At the DFT-HSE06 level, PtZr3S6Se2 (R-3m, #166) ([0001] axis strained uniaxially by +0.8%) shows a calculated minimum vertical band gap of 1.206 eV, a strain energy of 0.291 meV per atom and a σ_uniaxial (tensile > 0) of 0.561 GPa.
At the mBEEF level, Cs2NaYbI6 (Fm-3m, #225) (remark: 4f levels left out) shows a calculated minimum vertical band gap of 3.999 eV.
At the revM06 level, LaSiTe3 (P-31m, #162) shows a calculated minimum vertical band gap of 3.123 eV.
At the MVS level, TiRuAl2 (F-43m, #216) (+0.75% equibiaxial strain in (111)) shows a calculated minimum vertical band gap of 0.917 eV.
According to DFT-PBEsol, CaIrO3-type MgSiO3 has a calculated minimum vertical band gap of 4.862 eV. Experimentally, MgSiO3 (enstatite, Pbca) has a band gap of 8.8 eV (300 K, normal-incidence specular reflectance).
At the BEEF-vdW level, NaSrGeNbO6 (F-43m, #216) (at the lattice parameters of NaSrSnNbO6) shows a calculated minimum vertical band gap of 1.942 eV.
At the DFT-HSE06 level, Ge5H10N2Te2 (C2/c) (at 6 GPa) shows a calculated minimum vertical band gap of 2.702 eV.
At the HSE06+D3(BJ) level, ZrMo2O8 (C2/m, #12) ([001] axis strained uniaxially by +0.8%) shows a calculated minimum vertical band gap of 4.454 eV.
According to DFT-HSE06, SrTiV2O8 (P-3) (on the lattice of SrGeV2O8) has a calculated minimum vertical band gap of 4.369 eV.
According to DFT (LDA), Ba2Bi2O7 (C2/m, #12) has a calculated minimum vertical band gap of 1.056 eV.
According to GW (G0W0@r2SCAN), K2TeBrCl5 (I4mm, #107) ([100] axis strained uniaxially by +1.2%) has a calculated minimum vertical band gap of 4.319 eV.
At the M08-SO level, C2H3AuClN (P21/m) shows a calculated minimum vertical band gap of 7.131 eV.
At the DD-r2SCANH level, MgCu2SiSSe3 (Cm, #8) ((001) in-plane biaxial strain of +1.6%, no out-of-plane cell relaxation) shows a calculated minimum vertical band gap of 2.326 eV.
According to DFT-PBEsol, ordered InP0.2As0.8 (I-4, #82) (at 3 gigapascals) (remark: doubtful: the gap is so narrow that the bands may be crossed or inverted) has a calculated minimum vertical band gap of 0.069 eV.
At the DFT (LDA) level, Sn2PtS4Se2 (C2/m) shows a calculated minimum vertical band gap of 1.038 eV.
According to DFT-PBEsol, MgSe2 (Pa-3, #205) (at the lattice parameters of MgTe2) has a calculated minimum vertical band gap of 1.459 eV.